{"compound": "La2TaNbN5 (lanthanum tantalum niobium nitride)", "space_group": "#36", "method": "DFT-r2SCAN", "ΔHf [eV atom⁻¹]": -1.5}
{"compound": "RhPtCu intermetallic", "space_group": "#156", "method": "DFT-r2SCAN", "ΔHf [eV atom⁻¹]": -0.1}
{"compound": "Hf2PtAl2 intermetallic", "space_group": "#127", "method": "DFT-r2SCAN", "ΔHf [eV atom⁻¹]": -0.8}
{"compound": "Cu2NiSi (copper nickel silicide)", "space_group": "#123", "method": "DFT-r2SCAN", "ΔHf [eV atom⁻¹]": -0.2}
{"compound": "HgGaPaCl6", "space_group": "P-31c", "method": "r2SCAN+rVV10", "ΔHf [eV atom⁻¹]": -1.5}
{"compound": "La2Au4Ga3Sn intermetallic", "space_group": "#115", "method": "DFT-r2SCAN", "ΔHf [eV atom⁻¹]": -0.7}
{"compound": "Dy6IrO12 (dysprosium iridium oxide)", "space_group": "#148", "method": "DFT-r2SCAN", "ΔHf [eV atom⁻¹]": -3.3}
{"compound": "Ca4RhPd", "space_group": "C2/c", "method": "DFT-r2SCAN", "ΔHf [eV atom⁻¹]": -0.5}
{"compound": "SrY2Se4 (strontium yttrium selenide)", "space_group": "#63", "method": "r2SCAN+rVV10", "ΔHf [eV atom⁻¹]": -2.3}
{"compound": "Mn5ZnGa2 intermetallic", "space_group": "#139", "method": "DFT-r2SCAN", "ΔHf [eV atom⁻¹]": -0.1}
{"compound": "Zr2Pd5Pt intermetallic", "space_group": "#55", "method": "DFT-r2SCAN", "ΔHf [eV atom⁻¹]": -0.9}
{"compound": "NaMn2Te4 (sodium manganese telluride)", "space_group": "#166", "method": "r2SCAN+rVV10", "ΔHf [eV atom⁻¹]": -0.6}